DFT results

We ran PBEsol+D3(BJ) on trigonal Te(0001) (P3_121) (10.0 Å film) and found that its E_vac − E_F is 4.37 eV. In experiments on Te (A8, P3121), the work function is 4.76 eV (photoelectric).